Simulation summary

Compound; Space group; System; Method; Remark; Result
Ni3Fe4Cu; Cmmm; -; WC; -; calculated bandgap energy 0.0 eV
Ag6InSn; P-6m2; neutral Sn-on-Ag antisite (Sn_Ag) (site 1 of 2), 24-atom cell; HSE06; doubtful; N(E) within ~0.4 eV of E_F 0.258 states/eV per atom
SrAg2In5; -; slab model of the (010) surface, about 12 Å thick (on the ordered crystal's own axes), with Tl for the outermost In; r2SCAN; -; electron work function 3.8 eV
K2NaLiPbO4; Cm; -; HSE06; -; calculated bandgap energy 2.7 eV
Ti4AlSiN2 (11-20); P-6m2; 7.4 Å film; r2SCAN+D3(BJ); -; E_surf 2.7 J/m^2
ordered Si0.5Ge0.4Sn0.1; Cm; -; r2SCAN; -; "lattice constant a 13.19 Å; b 3.983 Å; unit-cell edge length c 9.768 Å"
Zn6Se5Te (10-10); P31m; 18.1 Å film; OFR2; -; electron affinity (EA) 3.8 eV
α-MoB2; P6/mmm; Zn substituting for Mo, 1 in 8; LDA; -; N(E) within ~0.4 eV of E_F 0.434 states/eV per atom
Ti5Ru2C3; R-3m; -; SOGGA; -; N(E) within ~0.4 eV of E_F 0.556 states/eV per atom
LaPdP; P6_3/mmc; Zn-on-Pd substitution (Zn_Pd), 1 in 8; r2SCAN+SOC; -; energy of substitution 1.5 eV
In3Al2As3Sb2; Imm2; -; PET-MAD-S 1.6+D3(BJ) (machine-learned potential); -; atomic volume 28 Å³/atom
Ir3Ga2Al; P4/mmm; -; r2SCAN+SOC; doubtful: the average over energy may be far from the value at the Fermi level itself, and can even change the other way; N(E) within ~0.4 eV of E_F 0.392 states/eV per atom
enargite-type copper thiophosphate; -; -; HSE12; -; "calculated largest energy gap near the Fermi level 2.922 eV; calculated occupied-unoccupied gap 2.922 eV"
Fe2P2O7; C2/m; neutral O vacancy (site 3 of 3), 33-atom cell; r2SCAN; -; "average outward movement of the atoms coordinating the defect site -0.448 Å; maximum atomic displacement in the host lattice 0.456 Å"
CuAg3Hg2Si2Se4Te4; C2; -; HSE06; -; calculated bandgap energy 1.2 eV
TaSn2 (010); Fddd; 7.3 Å film; HSE06; doubtful: it includes the strain energy of another functional's geometry; E_surf 1.4 J/m^2
CuInSn; P4/nmm; -; HSE06; -; calculated bandgap energy 0.0 eV
ZrNbSe4; P2/m; sheet, 1 layer; HISS+SOC; -; calculated bandgap energy 0.0 eV
In2Al3GaAs4Sb2; P1; -; PBEsol; doubtful: it relaxed to a cell whose proportions differ from the given one's by over 8%; "reciprocal of the direction-averaged inverse hole effective mass 0.105 m0; polycrystalline shear modulus in the Voigt-Reuss-Hill approximation 31.78 GPa; Young's modulus (Voigt–Reuss–Hill average) 80.98 GPa; frequency of the highest optical mode at Γ in the computed cell 347.8 cm⁻¹; formation energy referenced to the Cm phases of InAl2As2Sb and InGa2As2Sb -2.041 meV per atom; ν (Hill average) 0.274"
KP (potassium monophosphide); P2_12_12_1; (100) facet, 15.0 Å film; r2SCAN; -; electron affinity (EA) 2.4 eV
PdAu9Ag2; P4/mmm; neutral Pd-on-Ag antisite (Pd_Ag), 24-atom cell, from the pure elements; vdW-DF2; doubtful: it includes the strain energy of another functional's geometry; ΔE_f -0.4 eV
InGa5S6; P3m1; Sn-on-In substitution (Sn_In), 1 in 4; rVV10; doubtful: the moment doesn't fit the electron count, so bands are partly filled on this k-mesh; "net spin magnetic moment per cell 0.684 μ_B; max. atomic spin moment m_s 0.118 μ_B"
Nb6FeRh; Pm-3; neutral Fe vacancy (V_Fe), 32-atom cell, from the pure elements; PET-OMat-S (machine-learned potential); -; ΔE_f 2.6 eV
benitoite-type BaSi4O9; -; Ti-on-Si substitution (Ti_Si) (4-fold site), 1 in 8; HSE06; -; energy of substitution -0.3 eV